Computed values

amorphous InGaZnO_x (In/Ga/Zn molar ratio 1/4/1), Ga atom (bonded to 4 O and 1 H; to 5 O without the defect; 1.79 Å from the defect) at an O vacancy holding two H (charge 0; as two H on metals; the missing O was bonded to 3 Ga and 1 Zn; nearest metals Ga at 1.7 Å, Ga at 2.0 Å, Ga at 2.4 Å, Zn at 2.7 Å and Ga at 3.5 Å) by r2SCAN meta-GGA (remark: such values missed their lab check; a learned potential made the glass) -> quadrupole coupling C_Q of ⁷¹Ga 12.7 MHz, field-gradient asymmetry η 0.28
gallium zinc oxide (amorphous, 1 Ga per 5 Zn), Ga atom (bonded to 4 O at 1.82 to 1.90 Å), quenched sample no. 7, free of defects by HSE06 on r2SCAN geometries (remark: such values missed their lab check; a learned potential made the glass) -> quadrupole coupling C_Q of ⁷¹Ga 6.9 MHz
amorphous In-Ga oxide (In:Ga = 1:2), Ga atom (bonded to 4 O; 3.69 Å from the defect) at an O vacancy (charge +2; the missing O was bonded to 3 Ga; nearest metals Ga at 2.0 Å, Ga at 2.1 Å, Ga at 2.2 Å, In at 3.2 Å and Ga at 3.7 Å) by LAK on r2SCAN geometries (remark: such values missed their lab check; a learned potential made the glass; includes a lasting rearrangement of the glass) -> quadrupole coupling C_Q of ⁷¹Ga -20.8 MHz
amorphous InGaZnO_x (In/Ga/Zn molar ratio 2/3/1), Ga atom (bonded to 4 O at 1.84 to 1.92 Å) (the lower in coupling of 2 such), quenched sample no. 6, free of defects by HSE06 on r2SCAN geometries (remark: such values missed their lab check; a learned potential made the glass) -> quadrupole coupling C_Q of ⁷¹Ga 20.6 MHz
indium gallium oxide (amorphous, 2 In per 1 Ga), Ga atom (bonded to 4 O; 3.50 Å from the defect) at an O vacancy holding two H (charge +2; as one H on metal and a hydroxyl; the missing O was bonded to 2 In and 2 Ga; nearest metals Ga at 1.9 Å, In at 2.2 Å, In at 2.3 Å, Ga at 3.3 Å and Ga at 3.5 Å) by r2SCAN meta-GGA (remark: such values missed their lab check; a learned potential made the glass) -> quadrupole coupling C_Q of ⁷¹Ga -13.2 MHz, field-gradient asymmetry η 0.79
amorphous InGaZnO_x (In/Ga/Zn molar ratio 1/2/1), Ga atom (bonded to 4 O at 1.80 to 1.94 Å), quenched sample no. 8, free of defects by HSE06 on r2SCAN geometries (remark: such values missed their lab check; a learned potential made the glass) -> quadrupole coupling C_Q of ⁷¹Ga 17.6 MHz
amorphous-phase Ga2O3, Ga atom (bonded to 4 O; 3.06 Å from the defect) at interstitial H (charge +1; as a hydroxyl; nearest metals Ga at 2.4 Å, Ga at 2.5 Å, Ga at 2.8 Å, Ga at 3.0 Å and Ga at 3.1 Å) by HSE06 on r2SCAN geometries (remark: such values missed their lab check; a learned potential made the glass; includes a lasting rearrangement of the glass) -> quadrupole coupling C_Q of ⁷¹Ga -14.0 MHz
indium gallium oxide (amorphous, 1 In per 5 Ga), Ga atom (bonded to 5 O; 3.38 Å from the defect) at an O vacancy (charge +2; the missing O was bonded to 3 Ga; nearest metals Ga at 2.0 Å, Ga at 2.0 Å, Ga at 2.3 Å, Ga at 2.8 Å and Ga at 3.0 Å) by LAK on r2SCAN geometries (remark: such values missed their lab check; a learned potential made the glass) -> quadrupole coupling C_Q of ⁷¹Ga 22.2 MHz
gallium zinc oxide (amorphous, 2 Ga per 1 Zn), Ga atom (bonded to 4 O; 3.90 Å from the defect) at an O vacancy with one H 2.2 Å away (charge -1; as H on metal; the missing O was bonded to 2 Ga and 1 Zn; the metals nearest to the vacant site are Ga at 1.2 Å, Zn at 1.9 Å, Ga at 2.4 Å, Ga at 2.7 Å and Zn at 3.1 Å) by r2SCAN meta-GGA (remark: such values missed their lab check; a learned potential made the glass; metals trap two of the electrons) -> quadrupole coupling C_Q of ⁷¹Ga 26.7 MHz, field-gradient asymmetry η 0.44
gallium zinc oxide (amorphous, 5 Ga per 1 Zn), Ga atom (bonded to 5 O at 1.88 to 2.02 Å) (the higher in coupling of 2 such), quenched sample no. 8, free of defects by r2SCAN meta-GGA (remark: such values missed their lab check; a learned potential made the glass) -> quadrupole coupling C_Q of ⁷¹Ga 27.5 MHz, field-gradient asymmetry η 0.66
indium gallium oxide (amorphous, 1 In per 1 Ga), Ga atom (bonded to 4 O at 1.79 to 1.94 Å), quenched sample no. 6, free of defects by HSE06 on r2SCAN geometries (remark: such values missed their lab check; a learned potential made the glass) -> quadrupole coupling C_Q of ⁷¹Ga -28.9 MHz
gallium zinc oxide (amorphous, 1 Ga per 1 Zn), Ga atom (with a share of the trapped electrons; neighbours O at 1.85, 1.99 and 2.05 Å; nearest metal Zn at 2.36 Å; 2.46 Å from the defect) at interstitial H (charge -1; as a hydroxyl; nearest metals Ga at 2.5 Å, Ga at 2.6 Å, Zn at 2.6 Å, Zn at 2.9 Å and Zn at 3.4 Å) by HSE06 on r2SCAN geometries (remark: such values missed their lab check; a learned potential made the glass; metals trap two of the electrons; includes a lasting rearrangement of the glass) -> quadrupole coupling C_Q of ⁷¹Ga -43.9 MHz, field-gradient asymmetry η 0.16